Simulation summary

Calculations on the product complex of the gas-phase protolysis Al(N(CH3)2)3 + HCOOH → Al(N(CH3)2)2(HCOO) + HN(CH3)2 (singlet) with ωB97X-D3(BJ) yield a H–N separation for the bond created by the reaction of 1.02 angstrom and a Mayer bond index of the H-N bond that the reaction creates of 0.91.